First-principles data

## Cs2Rb3KTa2O8 [R3]
r2SCAN results
bulk modulus B: 23 GPa

## monoclinic Cs₂Cr₃Te₄ [C2/c, No. 15]
r2SCAN results
bulk modulus B: 15 GPa

## hexagonal MgTiB₄ [P6/mmm, No. 191]
r2SCAN results
bulk modulus B: 193 GPa